In2AlP2Sb [P-3m1, no. 164]
functional: PET-OMat-S (machine-learned potential)
lowest zone-centre optic mode frequency (negative when imaginary): 59.62 1/cm

TaV3Ge8 [Immm, no. 71]
functional: PET-OMat-S (machine-learned potential)
lowest zone-centre optic mode frequency (negative when imaginary): 105.6 1/cm

Ni5PdGe3 [Amm2, no. 38]
functional: MACE-MPA-0 (machine-learned potential)
remark: doubtful: it relaxed to a cell whose proportions differ from the given one's by over 8%
lowest zone-centre optic mode frequency (negative when imaginary): 89.93 1/cm

HfRuBr6 [P-31m]
functional: rev-vdW-DF2
lowest zone-centre optic mode frequency (negative when imaginary): -32.99 1/cm

NaIn3 [Pm-3m, no. 221]
functional: DFT (PBEsol)
lowest zone-centre optic mode frequency (negative when imaginary): 67.02 1/cm

C2H4P4 [Cc, no. 9]
functional: HSE06+D3
lowest zone-centre optic mode frequency (negative when imaginary): -55.79 1/cm

SnMnS3 [P21/m]
functional: PET-OMat-S (machine-learned potential)
lowest zone-centre optic mode frequency (negative when imaginary): 52.19 1/cm

NaRhCl6 [R-3, no. 148]
functional: SevenNet-l3i5 (machine-learned potential)
lowest zone-centre optic mode frequency (negative when imaginary): 43.74 1/cm

Ti6MoAl5 [Cmmm, no. 65]
functional: DFT (PBEsol)
lowest zone-centre optic mode frequency (negative when imaginary): -31.62 1/cm

MgPt2Al [P4/mmm, no. 123]
functional: PET-OMAD-S (machine-learned potential)
lowest zone-centre optic mode frequency (negative when imaginary): 75.24 1/cm

C3H6N8 [P-1]
functional: PET-OMAD-S+D3(BJ) (machine-learned potential)
lowest zone-centre optic mode frequency (negative when imaginary): 65.22 1/cm

BaSrSc4O8 [P1, no. 1]
functional: MACE-MPA-0 (machine-learned potential)
lowest zone-centre optic mode frequency (negative when imaginary): 48.97 1/cm

Fe3Co3Pd2 [Fmmm, no. 69]
functional: SevenNet-l3i5 (machine-learned potential)
lowest zone-centre optic mode frequency (negative when imaginary): -109.6 1/cm

MoPtGe [Pnma, no. 62]
functional: PET-OMat-S (machine-learned potential)
lowest zone-centre optic mode frequency (negative when imaginary): 65.83 1/cm

MgZrPt [P-62m, no. 189]
functional: DFT (r2SCAN)
lowest zone-centre optic mode frequency (negative when imaginary): 81.05 1/cm

NbIrCoAl [P4_2/mmc, no. 131]
functional: PET-OMat-S (machine-learned potential)
lowest zone-centre optic mode frequency (negative when imaginary): 72.32 1/cm

Zn8Se5STe2 [F222, no. 22]
functional: PET-MAD-S 1.6 (machine-learned potential)
lowest zone-centre optic mode frequency (negative when imaginary): -87.04 1/cm

PuS [P6_3/mmc, no. 194], relaxed from the NiAs structure type
functional: SevenNet-0 (machine-learned potential)
remark: doubtful: it relaxed to a cell whose proportions differ from the given one's by over 8%
lowest zone-centre optic mode frequency (negative when imaginary): 57.12 1/cm

Mg3Hg3Se5Te [P3m1, no. 156]
functional: MACE-MPA-0 (machine-learned potential)
lowest zone-centre optic mode frequency (negative when imaginary): 16.81 1/cm

UIrSi2 [Immm, no. 71]
functional: DFT (r2SCAN)
remark: doubtful
lowest zone-centre optic mode frequency (negative when imaginary): 68.29 1/cm

Pb2MgZn3S6 [Pm, no. 6]
functional: PET-OMat-S (machine-learned potential)
lowest zone-centre optic mode frequency (negative when imaginary): 31.03 1/cm

C10H4Cl4N2O2 [C2/c, no. 15], under 4.5 GPa
functional: rVV10
lowest zone-centre optic mode frequency (negative when imaginary): 31.70 1/cm

Ru2Te3 [R-3, no. 148]
functional: SevenNet-0 (machine-learned potential)
lowest zone-centre optic mode frequency (negative when imaginary): 49.32 1/cm

layered perovskite K2SrTa2O7
functional: DFT (PBEsol)
lowest zone-centre optic mode frequency (negative when imaginary): 67.60 1/cm
relative permittivity εr (electronic contribution, averaged over directions): 4.210
long-wavelength refractive index n∞ averaged over polarisation directions: 2.052
refractive index difference ne − no: -0.142

Sr3Ta2TiO9 [P-3m1, no. 164]
functional: hybrid DFT (HSE06)
lowest zone-centre optic mode frequency (negative when imaginary): 92.13 1/cm

ZrPd2O6 [P-31m, no. 162]
functional: vdW-DF
lowest zone-centre optic mode frequency (negative when imaginary): 178.3 1/cm

Sr2HfAsO6 [P2_1/c, no. 14]
functional: MACE-MPA-0 (machine-learned potential)
lowest zone-centre optic mode frequency (negative when imaginary): -93.33 1/cm

TlNa4Cl5 [Immm, no. 71]
functional: DFT (PBEsol)
lowest zone-centre optic mode frequency (negative when imaginary): 26.81 1/cm
relative permittivity εr (electronic contribution, averaged over directions): 3.056
long-wavelength refractive index n∞ averaged over polarisation directions: 1.748

Pd6In [R-3, no. 148]
functional: DFT (PBEsol)
lowest zone-centre optic mode frequency (negative when imaginary): 46.26 1/cm

Ba2Ag2Pd2Sb3 [I-4m2]
functional: PET-OMat-S (machine-learned potential)
lowest zone-centre optic mode frequency (negative when imaginary): 42.27 1/cm

MgLaNi2Sn2 [P-3m1, no. 164]
functional: MACE-MPA-0 (machine-learned potential)
lowest zone-centre optic mode frequency (negative when imaginary): 75.91 1/cm

C10H12N2O8S2 [P-1, no. 2], under 1 GPa
functional: rVV10
lowest zone-centre optic mode frequency (negative when imaginary): 57.71 1/cm